Computed values

We ran r²SCAN on BaSrHgSn (F-43m) and found that its closest Ba–Hg contact distance is 3.58 angstrom, its closest Ba–Sn contact distance is 3.58 angstrom and its closest Sr–Hg contact distance is 3.58 angstrom.

We ran r²SCAN on Na4PuO5 (I4/m) and found that its volume per atom is 13 Å³ per atom.